First-principles data

When an O atom (neighbours Zn at 1.94 Å (which has 3 O), In at 2.07 Å (6 O), In at 2.10 Å (5 O); 2.61 Å from the defect) at interstitial H (charge -1; as H on metal; nearest metals Zn at 1.8 Å, In at 1.9 Å, Zn at 2.5 Å, Ga at 2.8 Å and In at 3.1 Å) in low-density amorphous structure of InGaZnO4 at 5.53 grams per cubic centimetre is calculated with r²SCAN ΔSCF (remark: not checked against measurements; a learned potential made the glass; usually not the lowest form at this charge; without the cell's charged background, about 0.2 eV higher per unit of positive charge), the O 1s core-level binding energy shift relative to the O average in the defect-free film is -0.80 eV.
We ran DFT-LDA on a perovskite BaTiO3 supercell of 8 formula units with 1 Ti replaced by Sc and another 1 by Ta (lowest-energy configuration found, zero stress, space group Cm, pseudocubic axes with a ≤ b ≤ c) (remark: the same calculation in PBEsol on the r2SCAN+rVV10 structure missed its lab check) and found that its electronic contribution to the permittivity along a is 5.90, its high-frequency relative permittivity ε∞ in the b direction is 5.90 and its clamped-ion dielectric constant in the c direction is 5.68.
We ran detailed balance with unit sticking on RPBE//rev-vdW-DF2 on MoO2Br2 adsorbed on Mo(110) (remark: the same calculation in rev-vdW-DF2 missed its lab check on binding energies) and found that its log10 of the thermal desorption rate constant k_des in s⁻¹ at 200 °C is -16.2, its log10 of the thermal desorption rate constant k_des in s⁻¹ at 300 °C is -10.3 and its log10 of the thermal desorption rate constant k_des in s⁻¹ at 400 °C is -6.1.
We ran harmonic transition-state theory on RPBE//rev-vdW-DF2 on the reaction Ru(chd)(CO)3* → Ru(cyclo[CH2CHCHCHCHCH])(CO)3* + H* on Al-terminated RuAl(100) (chd: 1,3-cyclohexadiene) (remark: an adsorbed state has a lower form, perhaps behind a barrier; the barrier may be too low, as DFT didn't follow the whole path; the reactant is unbound in this method, so this means little) and found that its log10 of the forward rate constant in s⁻¹ at 200 °C is 8.2, its log10 of the forward rate constant in s⁻¹ at 300 °C is 9.3 and its log10 of the forward rate constant in s⁻¹ at 400 °C is 10.0.
When the reaction Si-CH3 + HF → Si-F + CH4 of one molecule with one Si-CH3 bond in hydrogenated a-SiCN containing 39 atom % H (Si36N22C28H54 supercell) (search over bonds of this kind, lowest result) is calculated with rev-vdW-DF2 on r²SCAN+rVV10 geometries (remark: the same calculation in r2SCAN+rVV10 missed its lab check on reaction energies; the glass is a bond-switching model), the reaction energy ΔE (from the isolated molecule and bare glass, byproduct released as gas, negative if favorable) is -2.09 eV.
When the reaction cyclo[C(CH2CH3)(O)CCCHCH]* → cyclo[C(CH2CH3)(O)CCCCH]* + H* on Ru(10-15) is calculated with optB88-vdW//rev-vdW-DF2 (remark: the same calculation in rev-vdW-DF2 missed its lab check), the Ea from the adsorbed reactant is 0.85 eV.
When the reaction Ti(N(CH3)2)(Cp)* → Ti(Cp)* + N(CH3)2* on Al-terminated Al3Ti(110) is calculated with r²SCAN+rVV10//rev-vdW-DF2 (remark: the same calculation in rev-vdW-DF2 missed its lab check; the program warned about an electronic state), the Ea from the adsorbed reactant is 0.81 eV.
We ran optB88-vdW on rev-vdW-DF2 geometries on an ordered monolayer of the phosphonic acid C4H11O3P (R-PO(OH)2 → RPO3H* + ½ H2, R = butyl) on pristine Ag(111) (surface density 4.63 molecules per nm², 1 in each cell) (remark: this kind of calculation missed its lab check; such changes were mostly too negative; noisy by about 0.05 eV) and found that its work function change upon coating is -0.76 eV.